DFT results

Crystal, Symmetry, Case, Theory, Remark, Result
PtGe2, Pnnm, "(100) surface, 5.8 Å film", DFT-PBE, -, work function 4.54 eV
Bi2Ge2O7, Fd-3m, -, rSCAN, -, effective mass of electrons 0.57 m_0
ordered Sn0.375Si0.375Ge0.25, P1, -, DFT-PBE, -, DOS within ~0.4 eV of E_F 0.325 states/eV per atom; mixing energy relative to Sn3Ge5 and Sn3Si5 in the R3 structure 7.480 meV atom⁻¹
ordered AlP0.5As0.5, P3m1, "(11-20) slab, 5.9-Å-thick slab", PBE+D4, -, calculated lowest direct band-gap energy E_dir 1.421 eV
PVO4, I-4, "(100) slab, 5.2-Å-thick slab", WC, doubtful: it includes the strain energy of another functional's geometry, surface energy 0.31 J m⁻²
ordered Sr0.625Ca0.375, I4/mmm, "substitutional La impurity at the Ca site (next to 2 Ca and 10 Sr), 1/12 substitution", DFT-PBE, doubtful, lattice parameter c 11.51 Å
TaMoGe2Si2, I41md, -, DFT-PBE, -, DOS within ~0.4 eV of E_F 0.314 states/eV per atom; mixing energy relative to TaGeSi and MoGeSi in the I4mm structure 14.06 meV atom⁻¹
Rh2P, Fm-3m, "neutral Rh-on-P antisite, 24-site supercell", DFT-PBE, -, mean outward NN displacement Δr around the defect 0.110 Å; maximum host-atom displacement Δr_max 0.110 Å
CaF2, Pnma, "In substituting for Ca, 1 in 8", HSE06@PBE, -, calculated E_LUMO − E_HOMO 1.193 eV; net spin magnetic moment per cell 0.993 Bohr magnetons; largest atomic spin magnetic moment 0.334 Bohr magnetons
SrNi2As2, I4/mmm, "(101) surface, 3.9 Å film", rVV10, doubtful: it includes the strain energy of another functional's geometry, surface energy 0.80 J m⁻²
HfWO4, P21, "(001) surface, 10.4 Å film", DFT-PBE, -, ⟨d_NN⟩ 2.023 Å; geometric slab thickness excluding atomic radii 9.477 Å; smallest interatomic separation 1.927 Å
ordered Mg0.25Zn0.75O, Pm, -, DFT-PBEsol, -, direction-averaged hole mass m_h (harmonic mean) 0.663 m_0